| Crystal | Symmetry | System | Method | Calculated band gap energy E_g of the photodiode material [eV] |
|---|---|---|---|---|
| orthorhombic AgInS2 | - | - | HSE06, with r2SCAN's spin-orbit correction | 1.59 |
| cubic pyrochlore Y2Ge2O7 | - | - | HSE06, with r2SCAN's spin-orbit correction | 5.19 |
| orthorhombic Bi2SiO5 | Cmc21 | - | HSE06, with r2SCAN's spin-orbit correction | 3.68 |
| Ba5Si8O21 | Cc | wavelength: 193, thickness: 2000, diameter: 80, bias: 5, gap: HSE06, bands: semilocal | HSE06, with r2SCAN's spin-orbit correction | 6.29 |